{"formula": "YI₃O₉", "sg": "P2₁/c", "xc": "PBEsol", "V/N [Å^3/atom]": 14.4}
{"formula": "MoHf₃S₅Te₃", "sg": "P3m1", "xc": "HSE06", "remark": "doubtful: it includes the strain energy of another functional's geometry", "E_form [eV atom⁻¹]": -1.13}
{"formula": "Si₆C₅Sn", "sg": "P3m1", "case": "at 1.5 GPa", "xc": "rev-vdW-DF2", "V/N [Å^3/atom]": 12.6}
{"formula": "CaNiF6", "sg": "R-3", "xc": "HSE06", "calculated bandgap energy [eV]": 4.34}
{"formula": "HfN", "sg": "P-62m", "case": "+3% biaxial strain in the (0001) plane", "xc": "r²SCAN", "lattice parameter along the a axis [angstrom]": 5.540, "c lattice constant [angstrom]": 2.983, "density ρ [g/cm^3]": 12.10, "⟨dNN⟩ [angstrom]": 2.226, "smallest first-neighbour distance of hafnium [angstrom]": 2.211, "longest center-to-vertex distance in the Hf coordination polyhedron [angstrom]": 2.257, "measured": "unstrained HfN (cubic, Fm-3m): density 13.8 g/cm³ (298 K)"}
{"formula": "KAsTi₂O₆", "sg": "Amm2", "case": "at 6 GPa", "xc": "r²SCAN", "calculated direct gap Eg,dir [eV]": 3.115}
{"formula": "Ni2AuCuSn4", "sg": "P-3m1", "xc": "PET-OMat-S (machine-learned potential)", "E_form [eV atom⁻¹]": -0.19}
{"formula": "Pb2Zn2S3Te", "sg": "Amm2", "case": "on the lattice of Pb2Cd2S3Te", "xc": "AM05", "calculated bandgap energy [eV]": 0.75}
{"formula": "AlSnTe3", "sg": "P-31m", "xc": "rev-vdW-DF2", "mh* (harmonic average over directions) [m_e]": 0.475}
{"formula": "iridium boride Ir₂B₃", "sg": "P6₃/mmc", "xc": "LDA", "E_form [eV atom⁻¹]": -0.14}
{"formula": "lead tin zirconium oxide Pb₂SnZr₃O₉", "sg": "P4/mmm", "case": "on the lattice of Pb2SnTi3O9", "xc": "r²SCAN+rVV10", "mh* (harmonic average over directions) [m_e]": 0.415}
{"formula": "Hf2Ti2NbN5", "sg": "R-3m", "case": "-1.2% biaxial strain in the (0001) plane", "xc": "r²SCAN", "lattice parameter along the a axis [angstrom]": 3.079, "c lattice constant [angstrom]": 38.32, "density ρ [g/cm^3]": 9.750, "⟨dNN⟩ [angstrom]": 2.173, "smallest first-neighbour distance of nitrogen [angstrom]": 2.123, "longest center-to-vertex distance in the N coordination polyhedron [angstrom]": 2.242}
{"formula": "Pb₄MgS₄Se", "sg": "R3m", "xc": "PET-OMAD-S (machine-learned potential)", "E_form [eV atom⁻¹]": -0.69}
{"formula": "C₆BrI₂N₃O₆", "sg": "C2", "xc": "rVV10", "remark": "doubtful", "conduction-band effective mass [m_e]": 4.84}
{"formula": "cerium copper hafnium nitride CeCuHf₂N₄", "sg": "Cmcm", "xc": "PBEsol", "average DOS within approximately ±0.4 eV of the Fermi level [states/eV per atom]": 0.920, "spin polarization near EF [%]": 38.15, "maximum site-projected spin moment [μ_B]": 0.354}
{"formula": "calcium nickel silicide Ca₂NiSi₃", "sg": "P6̄2m", "xc": "PET-OMat-S (machine-learned potential)", "polycrystalline shear modulus in the Voigt-Reuss-Hill approximation [GPa]": 25.28, "Young's modulus (Voigt–Reuss–Hill average) [GPa]": 66.31, "second-order elastic constant C11 [GPa]": 79.68, "second-order elastic constant C12 [GPa]": 42.86, "second-order elastic constant C13 [GPa]": 36.47, "second-order elastic constant C33 [GPa]": 153.1}
{"formula": "cesium silver rhodium chloride Cs₂AgRhCl₆", "sg": "Fm3̄m", "xc": "WC", "calculated bandgap energy [eV]": 0.42}
{"formula": "W-Ru-Pt compound W₂RuPt₉", "sg": "P4/mmm", "xc": "LDA", "average DOS within approximately ±0.4 eV of the Fermi level [states/eV per atom]": 1.138}
{"formula": "C10H8Cl2CuI2N2", "sg": "P-1", "case": "+1.5% uniaxial strain along [100]", "xc": "optB88-vdW", "calculated bandgap energy [eV]": 0.43}
{"formula": "ordered In₀.₄Ga₀.₆As₀.₆Sb₀.₄", "sg": "R3m", "xc": "PET-OMAD-S (machine-learned potential)", "second-order elastic constant C44 [GPa]": 20.47, "Voigt-Reuss-Hill Poisson ratio ν_VRH": 0.296, "estimated Vickers hardness (empirical correlation) [GPa]": 3.652, "longitudinal acoustic velocity (polycrystalline average) [km/s]": 3.885, "transverse sound velocity vt of the polycrystalline aggregate [km/s]": 2.092, "Debye temperature ΘD from the average sound velocity [K]": 231.1}
{"formula": "ramsdellite TiO2", "sg": "Pnma", "case": "+2.4% uniaxial strain along [001], other dimensions held", "xc": "SCAN0", "calculated bandgap energy [eV]": 5.18, "measured": "unstrained TiO2 (phase not stated): band gap 3.05 eV (at T above 800 K)"}
{"formula": "C24H14N2O2Se2", "sg": "P21/c", "xc": "HSE06+D3", "Se-site bond length averaged over the 2 nearest neighbours [angstrom]": 1.858}
{"formula": "iron nickel arsenide FeNiAs", "sg": "P6̄2m", "case": "spins 120° order", "xc": "WC", "average DOS within approximately ±0.2 eV of the Fermi level [states/eV per atom]": 0.743, "maximum site-projected spin moment [μ_B]": 2.407}
{"formula": "RbFeO6I", "sg": "P312", "xc": "HSE06", "remark": "doubtful: two programs disagree under PBEsol", "V/N [Å^3/atom]": 15.5}